crystal & case & theory & remark & result \\
\hline
the reaction Ir(CH2CHCH2)3* → Ir(CH2CHCH2)2* + CH2CHCH2* on Ir(211) precovered with 7.7 CO per nm² & 1.82 nm² cell & RPBE//rev-vdW-DF2 & any barrier to entering the layer is left out & saddle-point energy with respect to the gaseous reactant 2.20 eV \\
the reaction HCOOH* → HCOO* + H* on Rh(111) precovered with 1.9 (MeCp) per nm² & 1.57 nm² cell & r2SCAN+rVV10//rev-vdW-DF2 & the same calculation in rev-vdW-DF2 missed its lab check on clean surfaces' barriers; any barrier to entering the layer is left out; the slab's lower magnetic state isn't used & saddle-point energy with respect to the gaseous reactant -0.62 eV \\
RuO$_{4}$* → RuO$_{3}$* + O* on Ru(10$\bar{1}$5) already carrying 14.8 × 10¹⁴ H adatoms/cm² & lateral cell area: 1.35 nm² & RPBE//rev-vdW-DF2 & the layer has a lower arrangement that the search missed; further bonds break past the saddle & saddle-point energy with respect to the gaseous reactant -1.98 eV; ΔE$_{a}$,app (covered − clean), with gas-phase reference states 2.59 eV \\
reaction Si$_{3}$H$_{8}$* → SiH$_{3}$SiHSiH$_{3}$* + H* on Si-terminated NiSi$_{2}$(111) precovered with 7.8 CO per nm² & lateral cell area: 1.15 nm² & RPBE//rev-vdW-DF2 & the layer has a lower arrangement that the search missed; counts from the reactant's rearranged layer; the top may be too high, as its layer is in a higher form than the reactant's; the layer is metastable & saddle-point energy with respect to the gaseous reactant 1.68 eV; ΔE$_{a}$,app (covered − clean), with gas-phase reference states 0.78 eV \\
WCl$_{6}$* → WCl$_{5}$* + Cl* on the Si-terminated tetragonal WSi$_{2}$(112) surface with 4.8 CH$_{3}$/nm² preadsorbed & lateral cell area: 1.24 nm² & r2SCAN+rVV10//rev-vdW-DF2 & the same calculation in rev-vdW-DF2 missed its lab check on clean surfaces' barriers; the barrier may be too high, as the path starts above the reactants' lowest state; the layer rearranges into a higher form than its reference, and a lower one may exist; any barrier to entering the layer is left out & saddle-point energy with respect to the gaseous reactant -0.41 eV \\
reaction Co(acac)3* → Co(acac)2* + acac* on Co/Si-terminated CoSi(100) precovered with 14.1 Si per nm² & 1.56 nm² cell, acac: acetylacetonate & rev-vdW-DF2 & this method missed its lab check on clean surfaces' barriers & saddle-point energy with respect to the gaseous reactant -0.65 eV \\
reaction Al(CH$_{3}$)$_{2}$Cl* → Al(CH$_{3}$)$_{2}$* + Cl* on Al-terminated RuAl(100) precovered with 6.5 CH$_{3}$ per nm² & lateral cell area: 1.07 nm² & rev-vdW-DF2 & this method missed its lab check on clean surfaces' barriers; the saddle has no imaginary mode on a rigid slab; the layer rearranges into a higher form than its reference, and a lower one may exist & saddle-point energy with respect to the gaseous reactant 0.57 eV \\
CH$_{3}$CH$_{2}$OH* dissociation to CH$_{3}$CH$_{2}$O* + H* on (CH$_{3}$)$_{3}$CN/Mo(110) with 2.9 (CH$_{3}$)$_{3}$CN species/nm² & lateral cell area: 1.75 nm² & rev-vdW-DF2 & this method missed its lab check on clean surfaces' barriers; any barrier to entering the layer is left out & saddle-point energy with respect to the gaseous reactant -0.25 eV \\